Computed values

Compound	Space group	Case	Functional	Remark	Result
Al$_4$Sb$_3$As	P-43m, no. 215	Si$_\text{i}$ defect, ordered phase of the alloy	HSE	a lower state may be missing; a further charge may be stable; this method missed its lab check	q$_{max}$ (stable charge states) 2 e
InSb (indium antimonide)	-	Ba$_\text{In}$ defect	DD-RSH-CAM	this method missed its lab check	q$_{max}$ (stable charge states) 1 e; lower end of the stable charge-state range 0.00 e